r2SCAN meta-GGA predicts that CuMnGaSe$_3$ (No. 9) has a maximum local magnetic moment of 4.23 Bohr magnetons, a saturation magnetization of 0.00 T and an energy advantage of parallel spin alignment over the best alternative arrangement of -47 meV per magnetic atom.
PBE0 predicts that Sc2Ti2O7 (C2/m) has a formation energy of -3.5 eV/atom.
r2SCAN meta-GGA gives Sc$_7$Ni$_2$Te$_2$ (No. 44) (remark: the magnetic order is undecided) a maximum local magnetic moment of 0.09 Bohr magnetons, a saturation magnetization of 0.03 T, a magnitude of the spin polarisation of the Fermi-level density of states of 9 % and an energy advantage of parallel spin alignment over the best alternative arrangement of 1 meV per magnetic atom.
a model fitted to full electron-phonon transport (PBEsol, on bands fitted to HSE06's) gives ZnSnAsP (I212121) a peak directionally averaged thermoelectric power factor for electrons, predicted by a model fit to full matrix elements of 28 μW/(cm K²).